Computed values

crystal, symmetry, method, remark, result
BiMg₁₄Sb, P6̄m2, r2SCAN, -, interband ε_2 at 3 eV 6.5; interband ε_2 at 5 eV 1.4
In₅CuSr, P4/mmm, r2SCAN, "metallic, and in good metals electrons carry most of the heat", Pugh's ratio B/G 2.94; longitudinal acoustic velocity 3.14 km s⁻¹; v_t 1.52 km s⁻¹; mean acoustic wave velocity 1.71 km s⁻¹; Debye temperature 174 K; minimum lattice thermal conductivity 0.40 W/m-K